First-principles data

crystal & space group & case & theory & remark & result \\
\hline
ZrTi$_{4}$Se$_{10}$ & P$\bar{3}$m1 & - & r²SCAN+D3(BJ) & - & density of states within about 0.4 eV of the Fermi level 0.288 states/eV per atom; shear modulus (Hill average) 25.15 GPa; Young's modulus (Hill average) 61.15 GPa; elastic constant C11 118.0 GPa; elastic constant C12 25.30 GPa; elastic constant C13 13.19 GPa \\
MgNiPtIn & P4/mmm & - & r²SCAN-L & - & density of states within about 0.4 eV of the Fermi level 0.406 states/eV per atom \\
FeAu$_{3}$F$_{7}$ & Cmmm & - & TPSS & - & density of states within about 0.4 eV of the Fermi level 0.402 states/eV per atom; spin polarisation near the Fermi level -23.13 %; largest spin moment on one atom 4.142 μB \\
Ni$_{3}$Sn$_{2}$Sb & Cmcm & - & SCAN & - & density of states within about 0.4 eV of the Fermi level 0.455 states/eV per atom \\
CrAu$_{2}$Ni & I$\bar{4}$m2 & -1.2% axial strain in the [110] direction & r2SCAN & - & density of states within about 0.4 eV of the Fermi level 0.817 states/eV per atom; largest spin moment on one atom 3.596 μB \\
Pd$_{9}$Pb$_{2}$Ge & P$\bar{3}$m1 & same cell size and shape as Pd$_{9}$SnPb$_{2}$ & mBEEF & - & density of states within about 0.4 eV of the Fermi level 0.457 states/eV per atom \\
Cd$_{4}$MnPd$_{5}$ & P4/mmm & AFM, alternating (100) planes & PBEsol & - & density of states within about 0.4 eV of the Fermi level 0.325 states/eV per atom; largest spin moment on one atom 3.881 μB \\
W2V2STe7 & P3m1 & - & LDA & - & density of states within about 0.4 eV of the Fermi level 0.464 states/eV per atom; spin polarisation near the Fermi level -5.18 %; largest spin moment on one atom 0.699 μB \\
TaNbWMo & P4mm & - & LAK & - & density of states within about 0.4 eV of the Fermi level 0.741 states/eV per atom \\
Hf$_{3}$ZrO$_{2}$ & C2/m & - & PBEsol & - & density of states within about 0.4 eV of the Fermi level 0.407 states/eV per atom \\
Pt$_{4}$ZnO$_{8}$ & R$\bar{3}$m & - & r2SCAN & - & density of states within about 0.4 eV of the Fermi level 0.452 states/eV per atom \\
Hf$_{4}$TeS & P$\bar{6}$m2 & P$\bar{6}$m2 ordering, 0% unlike pairs & HSE06 & - & density of states within about 0.4 eV of the Fermi level 0.308 states/eV per atom \\
MgPd$_{2}$Zn & Pm$\bar{3}$m & - & LDA & doubtful: the k-mesh, or the interpolation on it, may be too coarse & density of states within about 0.4 eV of the Fermi level 0.346 states/eV per atom \\
cobalt distannide (CoSn$_{2}$) & Fddd & - & r2SCAN & - & density of states within about 0.4 eV of the Fermi level 0.510 states/eV per atom \\
CoAlGe & P42/mmc & - & PBEsol & - & density of states within about 0.4 eV of the Fermi level 0.633 states/eV per atom; energy relative to the P4/nmm order -35.62 meV/atom \\
Cu$_{2}$ZnSnS$_{3}$Se & Cc & - & optB88-vdW & - & density of states within about 0.4 eV of the Fermi level 0.319 states/eV per atom \\